At the ωB97M-V/SMD//B3LYP-D4 level, TS1 for aqueous ClO⁻ oxidation of the Si-Ge bond in the SiGe cluster SiH(OH)2-GeH3 (3 further explicit waters, etchant at 1 mol/L, multistep oxidation; at this point: Si-O forms) shows a Wiberg bond index of the Si–Ge bond to the leaving group of 0.88, an IAO charge on the central Si atom of 1.26 e, an IAO partial charge of the leaving germanium atom of 0.11 e and a Wiberg bond order of the Si–O bond being formed of 0.25.
According to ωB97M-V/SMD//B3LYP-D4, the second transition state in the aqueous cleavage of the Si-Ge bond of SiH2(GeH3)-GeH3 (a cluster model of SiGe) by HF (4 further explicit waters, etchant at 1 mol/L, associative path; at this point: Si-Ge breaks) has a Wiberg bond index of the Si–Ge bond to the leaving group of 0.45, an IAO charge on the central Si atom of 0.77 e and an IAO partial charge of the leaving germanium atom of -0.20 e.
At the ωB97M-V/SMD//B3LYP-D4 level, the second transition state in the aqueous oxidation of the Si-Ge bond of SiH2(OH)-GeH3 (a cluster model of SiGe) by H2O2 with NH3 (3 further explicit waters, etchant at 1 mol/L, its parts already together, multistep oxidation; at this point: Ge-O forms, Si-Ge breaks, O-O breaks and H transfer) shows a Wiberg bond index of the Si–Ge bond to the leaving group of 0.66, an IAO charge on the central Si atom of 1.07 e and an IAO partial charge of the leaving germanium atom of 0.09 e.
At the ωB97M-V/SMD//B3LYP-D4 level, the second transition state in the aqueous cleavage of the Si-Ge bond of Si(GeH3)(OH)2-GeH3 (a cluster model of SiGe) by F⁻ (no further explicit waters, etchant at 1 mol/L, associative path; at this point: Si-Ge breaks) shows a Wiberg bond index of the Si–Ge bond to the leaving group of 0.35, an IAO charge on the central Si atom of 1.50 e and an IAO partial charge of the leaving germanium atom of -0.28 e.
According to ωB97M-V/SMD//B3LYP-D4, the second saddle point on the aqueous HO2⁻ oxidation pathway of the Si-Ge bond of Si(GeH3)(OH)2-GeH3, a cluster model of SiGe (6 further explicit waters, etchant at 1 mol/L, multistep oxidation; at this point: Ge-O forms, Si-Ge breaks, O-O breaks and H transfer) has a Wiberg bond index of the Si–Ge bond to the leaving group of 0.61, an IAO charge on the central Si atom of 1.32 e and an IAO partial charge of the leaving germanium atom of 0.11 e.
At the ωB97M-V/SMD//B3LYP-D4 level, the first intermediate in the aqueous cleavage of the Si-Ge bond of SiH(OH)2-GeH3 (a cluster model of SiGe) by water (helped by H3PO4) (3 further explicit waters, etchant at 1 mol/L, associative path; at this point: adduct) shows a Wiberg bond index of the Si–Ge bond to the leaving group of 0.86, an IAO charge on the central Si atom of 1.29 e and an IAO partial charge of the leaving germanium atom of 0.10 e.
At the ωB97M-V/SMD//B3LYP-D4 level, the 2nd intermediate of Si-Ge scission in SiGe wet etching (etchant HF, water solvent, cluster model SiH2(GeH3)-GeH3) (6 further explicit waters, etchant at 1 mol/L, associative path; at this point: with the bond broken and a new group on the center) shows a Wiberg bond index of the Si–Ge bond to the leaving group of 0.08, an IAO charge on the central Si atom of 0.86 e, an IAO partial charge of the leaving germanium atom of -0.28 e and a Wiberg index of the Si–F bond just formed of 0.52.
At the ωB97M-V/SMD//B3LYP-D4 level, the first transition state in the aqueous cleavage of the Si-Ge bond of Si(GeH3)(OH)2-GeH3 (a cluster model of SiGe) by F⁻ (no further explicit waters, etchant at 1 mol/L, associative path; at this point: Si-F forms) shows a Wiberg bond index of the Si–Ge bond to the leaving group of 0.89, an IAO charge on the central Si atom of 1.20 e, an IAO partial charge of the leaving germanium atom of 0.14 e and a Wiberg bond order of the Si–F bond being formed of 0.14.